First-principles data

| compound | space group | system | theory | remark | result |
|---|---|---|---|---|---|
| Ba3Sr5Pb16 | Pm | - | PET-MAD-S 1.6 (machine-learned potential) | without LO-TO splitting | ω_max(Γ) 118 cm^-1 |
| Al2TeSe4 | #87 | -3% uniaxial strain along [110] | DFT (LDA) | - | strain-induced change in total energy 3.212 meV/atom; stress along the uniaxial loading direction (positive for tension) -1.445 GPa |